Relaxed structures from a DFT study of an N dangling bond (backed by three Ga) near the interface of SiO2 on the polar faces of Al0.25Ga0.75N

They can include metastable forms and reference structures, such as a clean host or a free molecule. Learned potentials proposed many of the starting structures, and made any amorphous part.

A reaction's end (Al20Ga59H8N75O73Si33), relaxed in r2SCAN:
268
Lattice="11.4786 0 0 -0.4415 11.4701 0 0.8757 -0.6175 24.9292" pbc="T T T"
N 2.287 8.84 0.439
N 8.518 7.195 0.515
N 4.634 11.072 0.565
N 9.414 4.175 0.7
N 3.316 5.721 0.696
N 0.175 6.442 0.709
N 5.432 7.967 0.692
N 1.869 0.406 0.85
N 6.274 4.972 0.793
N 7.786 10.342 0.85
N 10.37 1.138 0.939
N 7.232 1.936 0.859
N 4.158 2.689 0.866
N 1.03 3.395 0.878
N 10.741 9.566 0.879
Ga 4.086 9.334 1.216
Ga 6.787 0.114 1.342
Ga 3.755 0.901 1.265
Ga 8.072 5.431 1.318
Ga 1.936 7.024 1.268
Ga 10.317 7.716 1.26
Ga 7.229 8.541 1.331
Al 1.046 10.064 1.297
Ga 9.014 2.405 1.421
Ga 2.846 3.923 1.377
Ga 11.174 4.702 1.367
Al 5.011 6.215 1.408
Al 0.598 1.653 1.467
Ga 5.868 3.185 1.455
Al 9.482 10.864 1.461
N 10.287 7.728 3.231
N 4.112 9.238 3.218
N 1.106 9.988 3.209
N 6.78 0.106 3.296
N 3.727 0.854 3.27
N 0.633 1.647 3.328
N 2.814 4.012 3.343
N 11.177 4.701 3.305
N 8.052 5.467 3.276
N 5.01 6.24 3.293
N 1.983 7.022 3.255
N 7.168 8.498 3.272
N 9.448 10.806 3.328
N 8.985 2.419 3.36
N 5.926 3.231 3.392
Ga 1.963 0.336 3.878
Ga 10.333 1.136 3.943
Ga 4.131 2.664 3.902
Ga 1.052 3.443 3.941
Ga 9.406 4.217 3.948
Al 6.325 4.987 3.927
Al 3.264 5.75 3.909
Ga 0.177 6.49 3.889
Ga 8.527 7.242 3.917
Al 5.428 8.007 3.878
Al 2.39 8.769 3.885
Ga 10.79 9.513 3.876
Ga 7.662 10.296 3.927
Ga 4.574 11.039 3.91
Ga 7.21 1.896 3.961
N 1.946 0.348 5.826
N 6.333 4.986 5.822
N 3.24 5.765 5.813
N 5.422 8.04 5.787
N 2.413 8.746 5.814
N 10.783 9.522 5.822
N 10.326 1.123 5.876
N 7.198 1.85 5.901
N 4.124 2.658 5.864
N 1.004 3.452 5.878
N 9.451 4.224 5.889
N 0.196 6.461 5.861
N 8.532 7.259 5.865
N 7.629 10.322 5.883
N 4.607 11.018 5.882
Ga 2.794 3.962 6.449
Al 1.937 6.991 6.428
Al 6.77 0.1 6.485
Ga 3.709 0.855 6.471
Ga 0.627 1.632 6.475
Ga 8.985 2.405 6.464
Ga 5.9 3.195 6.483
Al 11.196 4.703 6.461
Ga 8.086 5.473 6.526
Ga 5.016 6.257 6.505
Ga 10.315 7.753 6.471
Ga 7.182 8.519 6.507
Al 4.148 9.268 6.455
Ga 1.066 10.042 6.46
Ga 9.439 10.79 6.456
N 11.194 4.674 8.346
N 1.938 6.966 8.329
N 6.768 0.115 8.384
N 3.681 0.893 8.432
N 0.659 1.583 8.421
N 8.984 2.39 8.384
N 5.872 3.234 8.443
N 2.82 3.923 8.39
N 10.288 7.777 8.418
N 4.187 9.24 8.37
N 1.076 10.101 8.427
N 9.448 10.773 8.394
N 8.044 5.451 8.479
N 5.069 6.253 8.502
N 7.142 8.488 8.472
Al 4.125 2.681 8.943
Ga 2.389 8.766 8.919
Ga 10.319 1.109 8.978
Ga 7.213 1.916 9.028
Ga 1.043 3.396 9.04
Ga 9.426 4.171 9.025
Ga 3.283 5.688 9.033
Ga 0.128 6.468 8.951
Ga 7.666 10.29 9.008
Ga 4.567 11.051 9.029
Al 1.968 0.376 9.052
Al 6.328 4.955 9.136
Ga 8.524 7.247 9.112
Ga 10.789 9.544 9.082
Al 5.429 8.014 9.154
N 4.094 2.73 10.781
N 10.309 1.122 10.884
N 9.441 4.105 10.937
N 0.163 6.491 10.878
N 2.369 8.689 10.853
N 7.7 10.294 10.927
N 2 0.392 11.005
N 7.26 1.918 10.982
N 1.002 3.311 10.988
N 3.211 5.723 11.023
N 4.539 11.026 11.022
N 6.323 4.932 11.098
N 8.545 7.245 11.054
N 10.837 9.58 11.084
Al 1.886 6.956 11.189
N 5.35 8.08 11.15
Ga 6.8 0.115 11.528
Ga 3.811 1.005 11.517
Ga 11.207 4.673 11.526
Ga 9.442 10.833 11.537
Al 0.559 1.541 11.568
Al 9.027 2.37 11.564
Ga 5.824 3.083 11.581
Ga 1.188 10.053 11.584
Ga 2.757 3.893 11.658
Ga 8.168 5.408 11.665
Ga 7.226 8.541 11.689
Al 3.95 9.337 11.654
Ga 4.983 6.214 11.801
Ga 10.34 7.743 11.752
O 5.058 1.959 13.034
O 2.652 9.747 13.103
O 11.718 0.951 13.186
H 2.808 3.781 13.176
O 6.953 -0.06 13.301
O 9.312 2.124 13.257
O 11.388 5.126 13.271
H 10.543 7.855 13.267
O 8.689 5.247 13.385
O 7.527 8.91 13.46
O 5 6.013 13.629
O 9.093 11.028 13.752
Si 10.299 1.073 13.965
Si 7.506 10.404 14.045
Si 10.08 5.222 14.193
Si 5.191 2.246 14.647
O 3.271 7.674 14.585
Si 2.996 9.256 14.663
O 6.373 3.384 14.772
O 4.395 10.017 14.87
Si 4.141 6.342 14.953
O 3.722 2.697 15.155
O 10.142 3.985 15.228
O 2.996 5.217 15.239
O 10.092 6.532 15.185
O 10.626 1.443 15.504
O 5.588 0.987 15.569
O 6.914 10.458 15.565
O 1.145 3.229 15.683
Si 2.68 3.738 15.82
O 1.887 9.507 15.813
Si 5.36 10.882 15.838
O 7.744 5.562 15.896
Si 11.06 2.94 16.016
Si 7.11 4.049 16.066
O 5.036 6.578 16.328
Si 8.936 6.642 16.291
O 8.609 8.237 16.515
O 10.911 9.593 16.63
O 8.12 2.983 16.743
O 5.907 4.257 17.141
Si 0.959 9.34 17.148
Si 9.459 9.359 17.337
O 4.845 10.492 17.315
O 2.955 3.781 17.392
O 10.613 3.048 17.583
O 8.623 10.728 17.608
Si 5.579 5.757 17.657
O 9.456 6.162 17.752
O 1.08 7.888 17.905
Si 9.056 2.945 18.078
O 1.411 10.485 18.221
O 6.908 6.265 18.493
O 4.377 5.633 18.723
Si 3.127 4.598 18.751
O 9.85 8.875 18.84
Si 8.449 0.016 18.929
O 8.87 1.564 18.874
Si 8.417 5.759 18.93
Si 4.897 10.981 18.855
O 4.446 0.865 19.017
O 1.826 5.521 19.013
O 6.868 -0.082 19.083
O 8.561 4.145 19.068
Si 1.374 7.048 19.289
Si 1.637 -0.39 19.725
O 2.035 1.173 19.85
O 3.408 3.405 19.798
O 4.407 9.728 19.782
Si 3.531 1.808 19.984
O 2.572 7.819 20.053
Si 9.911 9.818 20.169
O 8.603 10.745 20.245
O 11.143 10.854 20.151
O 8.891 6.462 20.307
O 11.555 6.877 20.262
Si 3.231 9.129 20.733
O 2.11 10.297 20.805
Si 10.175 7.115 21.057
O 10.013 8.706 21.318
O 4.23 1.732 21.433
O 5.943 -0.296 21.936
O 3.596 8.73 22.28
Si 5.123 0.946 22.487
O 10.131 6.469 22.579
O 6.196 8.657 23.119
O 5.436 4.217 23.207
O 2.816 4.813 23.25
O 1.527 7.286 23.212
H 3.226 2.729 23.333
O 11.544 4.234 23.292
O 10.187 1.923 23.404
O 8.86 4.157 23.35
O 7.432 6.25 23.438
O 1.531 0.85 23.483
O 6.135 1.792 23.462
O 4.739 6.63 23.523
Ga 6.035 10.399 23.499
O 8.222 -0.538 23.574
O 4.101 0.214 23.553
O 8.729 8.335 23.582
Si 2.633 8.375 23.561
O 10.341 10.347 23.611
Ga 1.217 5.56 23.686
Si 9.02 6.771 23.715
O 1.793 9.771 23.714
Si 10.25 3.465 23.821
Ga 7.119 4.216 23.79
Si 4.255 5.1 23.827
Ga 11.266 0.592 23.893
H 3.615 2.439 23.888
Si 6.171 7.292 23.858
Si 2.628 -0.165 24.023
Si 8.871 9.871 24.012
H 5.606 1.996 24.331
H 8.101 1.288 24.763
H 1.914 2.744 24.785
H 11.572 9.045 24.788

A reaction's end (Al20Ga59H8N75O73Si33), relaxed in r2SCAN:
268
Lattice="11.4786 0 0 -0.4415 11.4701 0 0.8757 -0.6175 24.9292" pbc="T T T"
N 2.292 8.83 0.427
N 8.489 7.165 0.471
N 4.618 11.053 0.566
N 9.396 4.145 0.671
N 6.234 4.884 0.729
N 3.288 5.708 0.705
N 0.154 6.438 0.69
N 5.416 7.922 0.668
N 1.874 0.407 0.845
N 7.219 1.894 0.849
N 1.028 3.385 0.831
N 10.749 9.556 0.825
N 7.78 10.314 0.822
N 10.368 1.123 0.91
N 4.127 2.687 0.934
Ga 8.024 5.397 1.238
Ga 10.286 7.704 1.216
Ga 4.088 9.29 1.198
Ga 6.787 0.074 1.331
Ga 3.739 0.839 1.29
Ga 11.148 4.69 1.323
Ga 1.914 7.024 1.252
Ga 7.215 8.505 1.288
Al 1.047 10.058 1.264
Al 0.588 1.647 1.44
Ga 9.008 2.381 1.391
Ga 2.78 3.965 1.411
Al 5.013 6.165 1.36
Al 9.48 10.846 1.419
Ga 5.905 3.16 1.482
N 8.031 5.444 3.226
N 1.969 7.009 3.239
N 10.271 7.716 3.195
N 7.156 8.479 3.238
N 4.103 9.221 3.202
N 1.098 9.978 3.181
N 6.772 0.082 3.282
N 3.723 0.849 3.265
N 0.623 1.639 3.303
N 8.971 2.399 3.333
N 2.804 3.992 3.344
N 11.166 4.684 3.268
N 5.003 6.213 3.261
N 9.441 10.789 3.292
N 5.906 3.2 3.395
Al 5.421 7.983 3.847
Ga 10.779 9.496 3.846
Ga 1.946 0.323 3.86
Ga 10.322 1.118 3.914
Ga 4.118 2.648 3.928
Ga 1.027 3.43 3.93
Ga 9.388 4.205 3.908
Al 6.316 4.971 3.904
Al 3.259 5.744 3.891
Ga 0.16 6.477 3.857
Ga 8.511 7.218 3.876
Al 2.379 8.756 3.864
Ga 7.658 10.268 3.898
Ga 4.57 11.015 3.899
Ga 7.206 1.867 3.95
N 1.937 0.337 5.806
N 10.318 1.109 5.848
N 6.323 4.97 5.8
N 3.23 5.754 5.794
N 0.184 6.448 5.832
N 8.522 7.243 5.83
N 5.413 8.024 5.761
N 2.403 8.736 5.792
N 10.774 9.509 5.794
N 7.189 1.835 5.886
N 4.112 2.646 5.868
N 0.992 3.441 5.862
N 9.44 4.211 5.856
N 7.621 10.306 5.856
N 4.597 11.004 5.867
Ga 8.979 2.394 6.44
Ga 2.779 3.956 6.438
Al 11.181 4.694 6.437
Al 1.925 6.981 6.404
Ga 10.303 7.74 6.442
Al 4.14 9.252 6.434
Ga 1.055 10.028 6.439
Ga 9.43 10.777 6.432
Al 6.764 0.083 6.467
Ga 3.698 0.837 6.461
Ga 0.615 1.619 6.456
Ga 5.896 3.183 6.471
Ga 8.078 5.46 6.5
Ga 5.009 6.244 6.486
Ga 7.174 8.503 6.479
N 11.184 4.666 8.322
N 1.929 6.959 8.306
N 6.761 0.104 8.364
N 3.673 0.883 8.417
N 0.651 1.574 8.4
N 8.978 2.382 8.36
N 5.866 3.224 8.427
N 2.811 3.916 8.375
N 10.278 7.769 8.39
N 7.134 8.478 8.446
N 4.178 9.229 8.35
N 1.068 10.092 8.406
N 9.44 10.764 8.369
N 8.036 5.441 8.454
N 5.06 6.244 8.482
Al 4.117 2.673 8.925
Ga 0.119 6.461 8.927
Ga 2.381 8.756 8.903
Al 1.958 0.366 9.033
Ga 10.31 1.099 8.958
Ga 7.208 1.906 9.008
Ga 1.032 3.389 9.02
Ga 9.417 4.163 9.003
Ga 3.273 5.682 9.016
Ga 7.659 10.279 8.987
Ga 4.561 11.04 9.012
Al 6.321 4.948 9.117
Ga 8.516 7.238 9.088
Al 5.422 8.005 9.135
Ga 10.779 9.535 9.06
N 4.087 2.725 10.763
N 2.362 8.684 10.841
N 10.302 1.116 10.863
N 9.434 4.1 10.915
N 0.154 6.486 10.851
N 7.695 10.287 10.905
N 1.993 0.387 10.984
N 7.256 1.912 10.96
N 0.994 3.306 10.967
N 3.203 5.719 11.004
N 8.538 7.241 11.03
N 4.534 11.02 11.002
N 6.317 4.928 11.08
N 5.344 8.076 11.13
N 10.829 9.575 11.061
Al 1.876 6.95 11.176
Ga 6.795 0.11 11.508
Ga 3.806 0.999 11.494
Al 0.552 1.537 11.546
Al 9.022 2.365 11.542
Ga 11.2 4.669 11.504
Ga 9.435 10.828 11.521
Ga 5.821 3.079 11.562
Ga 2.749 3.888 11.639
Ga 8.162 5.404 11.645
Al 3.945 9.334 11.644
Ga 1.18 10.05 11.561
Ga 10.332 7.737 11.728
Ga 7.22 8.536 11.672
Ga 4.976 6.211 11.783
O 5.07 1.967 13.014
O 2.676 9.752 13.093
O 11.715 0.95 13.165
O 9.309 2.125 13.235
H 2.799 3.779 13.158
O 11.396 5.134 13.244
H 10.539 7.852 13.242
O 6.947 -0.069 13.278
O 8.698 5.256 13.361
O 7.527 8.908 13.442
O 4.987 6.027 13.61
O 9.091 11.029 13.725
Si 10.297 1.075 13.945
Si 7.505 10.403 14.027
Si 10.089 5.232 14.17
Si 5.206 2.266 14.625
O 3.27 7.692 14.59
O 6.384 3.407 14.744
Si 3.007 9.276 14.663
Si 4.138 6.355 14.941
O 4.401 10.036 14.893
O 3.733 2.712 15.126
O 10.154 3.993 15.201
O 2.995 5.227 15.229
O 10.105 6.545 15.158
O 5.613 1.012 15.548
O 10.627 1.45 15.481
O 6.926 10.47 15.55
O 1.154 3.231 15.664
Si 2.689 3.742 15.803
O 1.894 9.544 15.805
Si 5.378 10.911 15.84
O 7.757 5.583 15.87
Si 11.067 2.947 15.992
Si 7.123 4.069 16.04
O 5.041 6.59 16.309
Si 8.953 6.662 16.268
O 8.641 8.26 16.499
O 10.924 9.654 16.629
O 8.131 3 16.716
O 5.92 4.272 17.114
Si 0.971 9.39 17.148
Si 9.476 9.387 17.332
O 4.887 10.56 17.331
O 2.975 3.771 17.373
O 10.619 3.06 17.558
Si 5.585 5.769 17.637
O 8.616 10.739 17.612
O 9.468 6.173 17.726
O 1.073 7.928 17.89
Si 9.061 2.961 18.056
O 1.442 10.529 18.224
O 6.915 6.284 18.463
Si 3.129 4.606 18.726
O 4.383 5.637 18.7
O 9.88 8.903 18.831
Si 5.372 -0.462 18.885
Si 8.474 0.032 18.943
O 8.879 1.583 18.857
O 1.824 5.536 18.944
Si 8.422 5.777 18.902
O 8.561 4.162 19.04
O 6.9 -0.075 19.15
O 4.488 0.889 19.088
Si 1.378 7.059 19.254
Si 1.688 -0.377 19.748
O 3.396 3.433 19.794
O 4.448 9.724 19.771
O 2.103 1.173 19.947
O 2.602 7.807 19.997
Si 3.587 1.852 20.055
H 11.499 3.489 20.051
O 11.572 6.88 20.247
Si 9.956 9.832 20.169
O 11.191 10.864 20.165
O 8.897 6.492 20.267
O 8.658 10.775 20.252
Si 3.269 9.101 20.701
H 11.413 3.499 20.789
O 2.147 10.263 20.801
Si 10.184 7.114 21.036
O 10.047 8.708 21.307
O 4.347 1.886 21.477
O 5.786 -0.269 22.062
O 3.645 8.651 22.223
O 10.102 6.445 22.543
Si 5.251 1.149 22.571
O 6.151 8.626 23.139
O 5.342 4.164 23.222
O 1.55 7.308 23.222
O 6.453 1.922 23.347
O 11.479 4.268 23.278
O 2.749 4.695 23.326
O 10.199 1.907 23.363
O 8.778 4.094 23.365
O 7.397 6.242 23.378
O 8.204 -0.573 23.544
O 1.548 0.873 23.475
O 4.681 6.594 23.519
O 8.737 8.318 23.549
Si 2.696 8.374 23.53
Ga 6.018 10.364 23.505
O 2.004 9.858 23.65
O 10.339 10.339 23.594
O 4.13 0.648 23.713
Ga 7.017 3.704 23.71
Ga 1.188 5.568 23.665
Si 8.956 6.731 23.658
Si 10.205 3.45 23.785
Si 4.2 5.063 23.832
Si 6.149 7.225 23.819
Ga 11.281 0.583 23.859
Si 2.717 -0.061 24.013
Si 8.867 9.847 23.977
H 1.933 2.758 24.734
H 11.57 9.031 24.733
H 8.058 1.249 24.752
H 5.092 2.114 24.85

A reaction's end (Al20Ga59H8N75O73Si33), relaxed in r2SCAN:
268
Lattice="11.4786 0 0 -0.4415 11.4701 0 0.8757 -0.6175 24.9292" pbc="T T T"
N 2.29 8.827 0.412
N 8.487 7.162 0.456
N 4.616 11.05 0.551
N 9.393 4.142 0.656
N 6.232 4.881 0.714
N 3.285 5.705 0.69
N 0.152 6.434 0.675
N 5.413 7.919 0.653
N 1.871 0.404 0.83
N 7.217 1.891 0.834
N 1.025 3.382 0.816
N 10.747 9.553 0.81
N 7.778 10.312 0.807
N 10.366 1.12 0.895
N 4.125 2.685 0.919
Ga 8.022 5.394 1.223
Ga 1.912 7.021 1.236
Ga 10.284 7.701 1.2
Ga 4.086 9.288 1.182
Al 1.044 10.055 1.249
Ga 6.785 0.071 1.316
Ga 3.737 0.836 1.275
Ga 11.146 4.687 1.308
Al 5.011 6.162 1.345
Ga 7.212 8.502 1.272
Al 0.586 1.644 1.425
Ga 9.005 2.378 1.375
Ga 2.778 3.962 1.396
Al 9.478 10.843 1.404
Ga 5.902 3.157 1.467
N 3.72 0.846 3.25
N 8.029 5.441 3.211
N 5.001 6.21 3.245
N 1.967 7.006 3.224
N 10.268 7.713 3.18
N 7.154 8.476 3.223
N 4.101 9.218 3.187
N 1.096 9.975 3.166
N 6.769 0.079 3.267
N 0.621 1.636 3.288
N 8.969 2.396 3.318
N 2.802 3.989 3.329
N 11.164 4.681 3.253
N 9.439 10.786 3.277
N 5.904 3.197 3.38
Ga 1.944 0.32 3.844
Ga 0.158 6.474 3.842
Al 5.418 7.98 3.832
Al 2.377 8.753 3.849
Ga 10.777 9.494 3.831
Ga 10.319 1.115 3.899
Ga 7.204 1.864 3.935
Ga 4.116 2.645 3.912
Ga 1.025 3.427 3.915
Ga 9.386 4.202 3.893
Al 6.313 4.968 3.889
Al 3.256 5.741 3.876
Ga 8.509 7.215 3.861
Ga 7.656 10.265 3.883
Ga 4.568 11.012 3.883
N 5.41 8.021 5.746
N 1.934 0.334 5.79
N 10.315 1.106 5.833
N 0.99 3.438 5.846
N 9.438 4.208 5.84
N 6.321 4.967 5.785
N 3.228 5.751 5.779
N 0.182 6.445 5.817
N 8.52 7.24 5.815
N 2.4 8.733 5.777
N 10.772 9.506 5.779
N 7.619 10.303 5.841
N 7.187 1.832 5.871
N 4.11 2.643 5.853
N 4.595 11.002 5.851
Ga 3.696 0.834 6.446
Ga 0.613 1.616 6.441
Ga 8.977 2.391 6.425
Ga 2.777 3.953 6.423
Al 11.179 4.691 6.422
Al 1.923 6.978 6.389
Ga 10.3 7.737 6.427
Al 4.137 9.249 6.419
Ga 1.053 10.025 6.423
Ga 9.428 10.774 6.417
Al 6.761 0.081 6.452
Ga 5.894 3.181 6.456
Ga 8.076 5.457 6.485
Ga 5.006 6.242 6.47
Ga 7.172 8.5 6.464
N 6.758 0.101 8.349
N 8.975 2.379 8.345
N 11.181 4.663 8.307
N 1.927 6.956 8.291
N 4.176 9.226 8.335
N 3.67 0.88 8.402
N 0.648 1.571 8.385
N 5.863 3.221 8.412
N 2.808 3.913 8.36
N 8.033 5.438 8.439
N 10.276 7.766 8.375
N 7.131 8.475 8.431
N 1.066 10.089 8.391
N 9.437 10.761 8.354
N 5.058 6.241 8.467
Ga 10.308 1.097 8.943
Al 4.114 2.67 8.91
Ga 0.117 6.458 8.912
Ga 2.378 8.754 8.888
Al 1.956 0.364 9.018
Ga 7.205 1.903 8.993
Ga 1.03 3.386 9.005
Ga 9.415 4.16 8.988
Ga 3.271 5.679 9.001
Ga 10.777 9.532 9.044
Ga 7.657 10.276 8.972
Ga 4.559 11.037 8.997
Al 6.318 4.945 9.102
Ga 8.513 7.235 9.073
Al 5.42 8.003 9.12
N 4.084 2.722 10.748
N 10.299 1.113 10.848
N 0.152 6.483 10.836
N 2.36 8.681 10.826
N 7.253 1.909 10.944
N 9.432 4.097 10.9
N 7.692 10.284 10.89
N 1.99 0.384 10.969
N 0.991 3.303 10.951
N 3.201 5.716 10.989
N 8.535 7.238 11.015
N 10.827 9.573 11.046
N 4.531 11.017 10.987
N 6.314 4.926 11.065
N 5.341 8.073 11.115
Al 1.873 6.947 11.16
Ga 6.792 0.107 11.492
Ga 3.803 0.996 11.479
Al 0.549 1.534 11.531
Al 9.019 2.362 11.527
Ga 5.818 3.076 11.547
Ga 11.197 4.666 11.489
Ga 1.177 10.047 11.547
Ga 9.432 10.825 11.506
Ga 2.747 3.885 11.624
Ga 8.16 5.402 11.63
Al 3.942 9.331 11.629
Ga 10.329 7.734 11.713
Ga 7.217 8.533 11.657
Ga 4.973 6.208 11.768
O 5.067 1.964 12.999
O 11.712 0.947 13.15
H 2.796 3.776 13.143
O 2.673 9.75 13.078
O 9.306 2.122 13.22
O 11.392 5.131 13.229
H 10.536 7.849 13.227
O 6.944 -0.072 13.264
O 8.695 5.253 13.346
O 7.524 8.905 13.427
O 4.984 6.025 13.595
O 9.088 11.026 13.71
Si 10.294 1.072 13.93
Si 7.502 10.4 14.012
Si 10.085 5.229 14.155
Si 5.203 2.263 14.61
O 3.267 7.689 14.574
Si 3.004 9.274 14.648
O 6.381 3.405 14.728
Si 4.134 6.352 14.926
O 4.398 10.033 14.877
O 3.729 2.709 15.111
O 10.102 6.542 15.143
O 10.15 3.99 15.186
O 2.992 5.225 15.214
O 5.609 1.009 15.533
O 10.624 1.448 15.466
O 6.922 10.468 15.535
O 1.15 3.229 15.649
Si 2.686 3.74 15.788
O 1.891 9.541 15.79
Si 5.375 10.908 15.825
O 7.753 5.581 15.855
Si 11.063 2.945 15.977
Si 7.119 4.067 16.024
O 5.038 6.588 16.294
Si 8.949 6.659 16.253
O 8.638 8.258 16.484
O 10.921 9.652 16.613
O 8.127 2.997 16.701
O 5.916 4.27 17.098
Si 0.968 9.387 17.133
Si 9.473 9.384 17.317
O 4.883 10.557 17.316
O 2.971 3.768 17.358
O 10.615 3.057 17.543
Si 5.581 5.766 17.621
O 8.613 10.736 17.596
O 9.464 6.17 17.711
O 1.07 7.926 17.875
Si 9.057 2.959 18.041
O 1.438 10.527 18.209
O 6.911 6.282 18.448
Si 3.126 4.603 18.711
O 4.38 5.635 18.685
O 8.875 1.581 18.842
O 9.876 8.9 18.816
Si 5.368 -0.465 18.87
Si 8.47 0.03 18.927
O 1.82 5.533 18.929
Si 8.419 5.774 18.887
O 8.557 4.16 19.024
O 6.896 -0.078 19.134
O 4.484 0.887 19.073
Si 1.375 7.056 19.239
Si 1.685 -0.38 19.733
O 3.393 3.43 19.779
O 4.445 9.721 19.756
O 2.1 1.17 19.932
Si 3.583 1.849 20.041
H 11.494 3.474 20.038
O 2.598 7.804 19.982
O 11.188 10.861 20.15
O 11.569 6.877 20.232
Si 9.952 9.83 20.154
O 8.655 10.772 20.237
O 8.893 6.489 20.252
Si 3.266 9.098 20.686
H 11.421 3.495 20.777
O 2.144 10.26 20.786
Si 10.181 7.112 21.02
O 10.043 8.705 21.291
O 4.344 1.883 21.462
O 5.784 -0.272 22.047
O 3.642 8.648 22.208
O 10.099 6.442 22.527
Si 5.248 1.146 22.556
O 6.148 8.623 23.123
O 5.34 4.162 23.206
O 1.547 7.305 23.207
O 6.449 1.92 23.332
O 10.196 1.904 23.348
O 11.477 4.265 23.262
O 2.747 4.692 23.31
O 8.776 4.091 23.35
O 7.395 6.24 23.363
O 8.202 -0.576 23.529
O 1.545 0.87 23.46
O 4.678 6.591 23.504
O 8.734 8.315 23.534
Si 2.694 8.371 23.515
Ga 6.015 10.361 23.489
Ga 1.185 5.565 23.649
Si 8.953 6.728 23.642
O 2.001 9.855 23.635
O 10.337 10.336 23.579
O 4.128 0.645 23.698
Ga 7.014 3.702 23.694
Ga 11.279 0.58 23.844
Si 10.203 3.447 23.77
Si 4.198 5.06 23.817
Si 6.146 7.223 23.804
Si 2.714 -0.064 23.998
Si 8.864 9.844 23.962
H 8.056 1.246 24.737
H 1.93 2.755 24.719
H 11.568 9.028 24.718
H 5.091 2.111 24.834
